First-principles data

r²SCAN+rVV10 predicts that an N atom (in C2H6N; bonded to 2 C, and to Ti of the surface) of the adsorbed product of the step Ta(NMe2)5 → Ta(NMe2)4* + NMe2* on bare anatase TiO2(101) (coverage 0.86 per nm²) (remark: the product may have lower forms) has a bond distance R(N–C) of 1.45 Å, an interatomic distance of the N-Ti bond (adsorbate to substrate) of 1.94 Å and a vertical offset Δz from the highest non-H atom of the pre-adsorption surface of 1.5 Å. RPBE at r²SCAN's lattice predicts that a titanium–nitrogen defect pair (Ti_Si–N_i) in 4H-SiC (4H polytype, charge 0, Cs symmetry) has a N–C bond length at the defect of 1.352 Å. r²SCAN+rVV10 gives an N atom (bonded to 2 C and Si, and to Si of the surface) of intact adsorbed SiMe3(NMe2) on clean p(2×2)-reconstructed Si0.5Ge0.5(100) surface with asymmetric dimers (coverage 0.82 per nm²) (remark: one random arrangement of the alloy) a bond distance R(N–C) of 1.50 Å, a bond distance R(N–Si) of 1.86 Å, an interatomic distance of the N-Si bond (adsorbate to substrate) of 1.98 Å and a vertical offset Δz from the highest non-H atom of the pre-adsorption surface of 1.4 Å. r²SCAN+rVV10 gives an N atom (bonded to 2 C and Si) of intact adsorbed SiH3(NiPr2) on bare W(110) (coverage 0.88 per nm²) (remark: partly dissociated, with a bond stretched by over 18%; at best metastable, as a reacted form is lower) a bond distance R(N–C) of 1.48 Å, a bond distance R(N–Si) of 1.70 Å and a vertical offset Δz from the highest non-H atom of the pre-adsorption surface of 3.6 Å.